Calculated properties

vacant N site near the boundary between non-crystalline Al2O3 and non-crystalline Si3N4, 0.2 Å into the amorphous Si3N4 from interface 2, at a site bonded to 2 Al + 2 Si, Fermi level at the VBM of amorphous Si3N4, against N2 molecules; HISS (remark: one site in one model; the defect moves or rebonds away from this site; includes a wider rearrangement of the stack; not converged with the cell's size; not checked against measurements); formation energy (q = +3) -2.81 eV
the second transition state in the aqueous cleavage of the Ge-H bond of Ge(GeH3)F2-H (a cluster model of germanium) by HF, 3 further explicit waters, etchant at 1 mol/L, associative path; at this point: Ge-H breaks and H transfer; B3LYP-D4/C-PCM; Ge(central)–H(leaving) bond length 1.858 Å; imag. freq. (abs. value) 698 cm-1
4H-silicon carbide (space group P63mc, hexagonal), P_Si-H_i associate, 4H polytype, charge 0, Cs symmetry, local vibrational mode: the 4th highest of 5, mostly of atoms other than the defect's H and P, in a phonon gap; r2SCAN (remark: its lab check passed, but had no case like this); isotopic shift Δω in the harmonic approximation (¹³C relative to ¹²C at a site 1.84 Å from the P of the defect) -15.6 cm-1
reaction 19/6 NiAl(s) + NiCl2(g) → 5/6 Ni5Al3(s) + 2/3 AlCl3(s); optB88-vdW//rev-vdW-DF2 (remark: this method missed its lab check, putting depositions too far uphill); reaction energy (electronic) -4.05 eV; Gibbs free energy change at 200 °C for gaseous reactants and products each at 1 bar -2.97 eV; Gibbs free energy change at 300 °C for gaseous reactants and products each at 1 bar -2.76 eV; Gibbs free energy change at 400 °C for gaseous reactants and products each at 1 bar -2.55 eV
the reaction COOH* → CO2* + H* on Mo(110) precovered with 10.7 O per nm², 1.12 nm² cell; harmonic transition-state theory on rev-vdW-DF2 (remark: this method missed its lab check on clean surfaces' barriers; the layer has a lower arrangement that the search missed; the barrier may be far too high, as the path may not begin at the reactant's lowest pose; the layer rearranges into a higher form than its reference, and a lower one may exist); 200 °C forward rate constant, log10(k/s⁻¹) -3.3; 300 °C forward rate constant, log10(k/s⁻¹) -0.5; 400 °C forward rate constant, log10(k/s⁻¹) 1.5
the reaction SiClF2* → SiClF* + F* on Si-terminated tetragonal MoSi2(112); rev-vdW-DF2 (remark: the saddle has no imaginary mode on a rigid slab); transition-state F–Si bond length for the bond being broken 1.99 Å; Bader charge on the adsorbate in the transition state (net) -0.67 e; zero-point energy correction to the forward activation energy -0.03 eV
β phase of the clean GaAs(001)-c(4×4) surface, reaction AsH3(g) → AsH2* + H* (dissociative adsorption) at the two atoms of one dimer (bare As and bare As), the dimer is the middle one of its block, 1.28 nm² cell; r²SCAN+rVV10 (remark: not checked against measurements; other bonds change too); reaction energy ΔE, separated reactants → product 0.91 eV
gas-phase dissociative ionization e⁻ + AuMe3(PMe3) → AuMe3 + PMe3⁺ + 2 e⁻; r²SCAN-D4//ωB97X-D3(BJ) (remark: not checked against measurements); 0 K thermochemical threshold energy 9.39 eV
indium-doped Al0.75Sc0.25N, hexagonal BN-like polymorph with planarity enforced, 8.33% cation-site doping, stress-free, one quasi-random Al32Sc12In4N48 cell; HSE06 on r²SCAN+rVV10 geometries (remark: not checked against measurements); valence-band maximum relative to that of the wurtzite phase, aligned at the anions 1.15 eV; CBO with respect to the wurtzite phase (anion-aligned, positive if higher than in wurtzite) -0.06 eV
a-Si3N4 with 4.3 NH2/nm² and 4.3 NH/nm², reaction N-H* + SiH3(nBu) → N-SiH2(nBu)* + H2 (SiH3(nBu) = butylsilane), 1.16 nm² cell, gas at 10 Pa; transition-state theory on optB88-vdW//r²SCAN+rVV10 (remark: not checked against measurements; its edge-sharing tetrahedra may be unusually reactive; one patch of a glass that a learned potential made; the slab has a lower form); log10 of the first-order rate constant for desorption of the gaseous product in s⁻¹ at 250 °C 12.8
WOF3/W(110); RPBE//rev-vdW-DF2 (remark: the same calculation in rev-vdW-DF2 missed its lab check on binding energies); harmonic Gibbs free energy of adsorption at 10 Pa and 200 °C -1.76 eV; harmonic Gibbs free energy of adsorption at 10 Pa and 300 °C -1.46 eV; harmonic Gibbs free energy of adsorption at 10 Pa and 400 °C -1.15 eV
O-precovered Ru(0001) (0.25 ML, hcp sites, 2×2), C atom (bonded to H and 2 N; C-N 1.34 Å) of intact adsorbed 1,2,4-triazole, coverage 0.99 per nm²; PBEsol ΔSCF on r²SCAN+rVV10 geometries (remark: its lab check passed, but had no case like this); EB(C 1s) (EF = 0, calibrated to one experimental line) 285.52 eV
Si_Ta defect at a depth of 0.9 Å in N-terminated ε-TaN(10-11); rev-vdW-DF2; vertical position of Si above the clean surface's outermost atoms -1.16 Å; distance of Si from the ideal lattice position 0.31 Å; nearest-neighbor Si–N distance 1.78 Å; Bader net atomic charge Q(Si) 1.97 e; Δr_max (host atoms) 0.28 Å
gaseous CuO2, name: copper dioxide; PBE0-D3(BJ)//ωB97X-D3(BJ) (remark: the doublet is spin-contaminated, so the true gap may differ much; a ground state's spin is unsure); electronic energy of the doublet relative to the quartet 0.08 eV
reduced-density amorphous InGaZnO4 (ρ = 5.24 g cm⁻³), Ga atom (bonded to 4 O; 3.61 Å from the defect) at an O vacancy (charge 0; the missing O was bonded to 1 Ga and 2 Zn; nearest metals Zn at 1.4 Å, Zn at 1.6 Å, Ga at 1.6 Å, Zn at 3.5 Å and Ga at 3.6 Å); r2SCAN (remark: not checked against measurements; a learned potential made the glass; with the core hole its sign may differ); initial-state Ga 1s core-level shift (CLS) from the mean Ga binding energy in the defect-free film -0.12 eV; Ga 1s BE shift (initial state only, same atom, defective minus pristine) 0.05 eV
the gas-phase dissociative electron attachment e⁻ + NbMe4 → NbMe3⁻ + CH3; r²SCAN-D4//ωB97X-D3(BJ) (remark: not checked against measurements); 0 K thermochemical threshold energy 1.98 eV
Ir(111) with 1.0 O per nm² on its terrace, etch step *IrO + *O → IrO2(g) (the Ir is an adatom, and takes O from the terrace), 1.02 nm² cell; rev-vdW-DF2//r²SCAN+rVV10 (remark: not checked against measurements; the open-shell product is less sure); ΔE_rxn including desorption of the products 4.18 eV; desorption energy (E_des) of the gas-phase product 3.68 eV
N_O defect in a-In-Zn-O (In/Zn = 1/3), at an O site originally bonded to Zn at 1.95 Å, Zn at 1.99 Å, Zn at 2.04 Å, In at 2.08 Å; HSE06 (remark: a learned potential made the glass; not checked against measurements, and a related check on crystals missed; a single hole may be bound too weakly; one site in one model; may include the glass's own relaxation); effective correlation energy U -0.42 eV
EtOH adsorbed on hydroxylated monoclinic HfO2(-111), with 2.3 terminal OH, 2.3 bridging OH and 2.3 H2O per nm², coverage 0.76 per nm², intact; HSE06-D3//r²SCAN+rVV10 (remark: not checked against measurements); adsorption energy E_ads (negative = exothermic) -1.19 eV
(100)-oriented Si0.5Ge0.5 with a 2×1 surface whose dimer atoms each carry one H, etch step (*Ge)2(*GeH)SiH + F2(g) → (*Ge)(*GeH)SiHF + *GeF (F2 breaking the Si-Ge back bond), at the Si that starts bonded to H at 1.49, Ge at 2.38, Ge at 2.39 and Ge at 2.45 Å, whose 2.39 Å bond breaks, 1.22 nm² cell; r²SCAN+rVV10 (remark: one random arrangement of the alloy); Δμ per cell along the outward normal (final minus initial surface, any gaseous product removed) -0.20 e Å
ferroelectric orthorhombic (Pca2_1) Hf0.5Zr0.5O2(001) sandwiched between short-circuited Si-terminated MoSi2(001) electrodes, 8 cation planes thick, ordered alloy, tetragonal MoSi2 strained to fit the film, abrupt single-domain model, polarization counted from cubic fluorite, polarized from bottom to top, with one O vacancy in the outermost layer at the top interface, one per 53 Å², neutral cell, planes counted from the interface that the polarization points away from; r²SCAN+rVV10 (remark: not checked against measurements); defect-induced band shift in cation layer 7 with respect to the Fermi level -0.71 eV; defect-induced band shift in cation layer 8 with respect to the Fermi level -0.39 eV
gaseous CoCl2(C2H4)⁺, quintet, cation of: dichloro(ethylene)cobalt; r²SCAN-D4//ωB97X-D3(BJ) (remark: the triplet is spin-contaminated, so the true gap may differ much; a ground state's spin is unsure); triplet–quintet electronic energy gap, E(triplet) − E(quintet) 0.31 eV
rutile stannic oxide (space group P42/mnm, tetragonal), Au_Sn, charge +1, no free-carrier scattering, 1e20 defects/cm³, averaged over directions; PBEsol (partly with r²SCAN force constants) + T-matrix and Boltzmann transport (remark: the same calculation in r2SCAN missed its lab check on dopants that give free carriers; the defect's scattering is probably a little low); lattice contribution to the thermal conductivity at 200 K 49.2 W/(m·K); lattice contribution to the thermal conductivity at 400 K 23.7 W/(m·K); lattice contribution to the thermal conductivity at 600 K 15.5 W/(m·K)
dissociation of RuO2F into RuOF and O in the gas phase; ωB97M-V//ωB97X-D3(BJ) (remark: not checked against measurements; unsure, as CCSD(T) disagrees; a ground state's spin is unsure); bond dissociation energy at 0 K 4.29 eV
substitutional Al on the N site in the TiN(111)/orthorhombic Hf0.5Zr0.5O2/TiN(111) stack with 5.6 extra O atoms per nm², in the electrode's outer plane at interface 1, at a site bonded to 6 Ti, 6.3×10¹³ per cm²; PBEsol (remark: one site in one model; the defect moves or rebonds away from this site; the oxide holds a little charge at the Fermi level; only its sign was checked against measurements); change in the barrier to electrons at the gate electrode (positive when the effective work function goes up) 0.01 eV
amorphous 2:1:3 indium-gallium-zinc oxide, O atom (neighbours Zn at 1.87 Å (which has 3 O), In at 2.17 Å (6 O), In at 2.20 Å (5 O), In at 2.25 Å (5 O); 2.56 Å from the defect) at an O vacancy (charge +2; the missing O was bonded to 2 In, 1 Ga and 1 Zn; nearest metals In at 2.4 Å, In at 2.5 Å, Zn at 2.6 Å, Ga at 2.8 Å and Zn at 2.9 Å); HSE06 ΔSCF on r²SCAN geometries (remark: not checked against measurements; a learned potential made the glass; without the cell's charged background, about 0.2 eV higher per unit of positive charge); O 1s binding energy relative to the average for oxygen in the defect-free film 0.86 eV
pristine C54-TiSi2(001), reaction Ru(cymene)(chd) → Ru(cymene)* + chd* (with further changes of bonds; Ru(cymene)(chd) = (1,3-cyclohexadiene)(p-cymene)ruthenium), 1.57 nm² cell, gas at 10 Pa; transition-state theory on optB88-vdW//r²SCAN+rVV10 (remark: r2SCAN+rVV10 missed its lab check on sticking probabilities; a higher saddle may lie on the way; crowded by its periodic images; its electronic state is in doubt; other bonds change too; the adsorbed molecule has a nearly broken bond; the slab has a lower form; with estimated vibrations); log10(r_net / s⁻¹) per site at 150 °C, competing reactions neglected 4.2; log10(r_net / s⁻¹) per site at 250 °C, competing reactions neglected 4.1; log10(r_net / s⁻¹) per site at 350 °C, competing reactions neglected 4.1; log10(r_net / s⁻¹) per site at 450 °C, competing reactions neglected 4.0
free-standing GeO2 in the rutile structure (P42/mnm, (101) slab, thickness = 6 cation layers), 2×1 cell, with 1 H2O taken up on each face per 46 Å² cell; r²SCAN+rVV10 (remark: the same calculation in HSE06 missed its lab check; sensitive to the arrangement of H; the k-mesh can miss a band edge); mean bulk-based ionization potential (IP) of the top and bottom surfaces 7.86 eV
Hf0.25Zr0.75O2 (Pca2₁) doped with Ce at 6.25% of the cation sublattice, stress-free, one quasi-random Zr23Hf7Ce2O64 cell, uniform polarization reversal with oxygen crossing the cation planes, through Pbcm; LDA (remark: not checked against measurements); ΔEsw (switching barrier) 138.1 meV per formula unit; energy of the switched state relative to the initial state, with the dopant sites unchanged -0.4 meV per formula unit; half the switched polarization along c 68.3 μC cm⁻²
a 2-atom Pd cluster on bare GaN(10-10), lowest form found, unreacted with the surface; r²SCAN+rVV10 (remark: this method missed its lab check; this method wrongly makes the bulk metal magnetic); formation energy per atom relative to the bulk metal 1.30 eV
gaseous dicarbonyl(cyclopentadienyl)(ethyl)ruthenium (RuCpEt(CO)2), Ru atom (bonded to 8 C), isolated molecule; r²SCAN on r²SCAN+rVV10 geometries; Bader effective charge of ruthenium in the ground state 0.75 e; Bader charge on core-ionised Ru, counting the hole's positive charge 0.41 e
amorphous In-Ga-O with In:Ga = 1:5, O atom (bonded to 1 In and 2 Ga; 2.74 Å from the defect) at interstitial H (charge -1; as H on metal; nearest metals Ga at 1.6 Å, Ga at 2.6 Å, Ga at 3.1 Å, Ga at 3.2 Å and Ga at 3.3 Å); r2SCAN (remark: not checked against measurements; a learned potential made the glass; usually not the lowest form at this charge; without the cell's charged background, about 0.2 eV higher per unit of positive charge; with the core hole its sign may differ); initial-state O 1s core-level shift (CLS) from the mean O binding energy in the defect-free film -0.30 eV; O 1s BE shift (initial state only, same atom, defective minus pristine) -0.32 eV